ThPd5 [P-62m] by anisotropic Eliashberg theory in PBEsol => anisotropic Eliashberg Tc 0.0 K
Ag2Pd2Lu3La2 [I4/mmm] by DFT (PBEsol) => ΔEf -0.5 eV per atom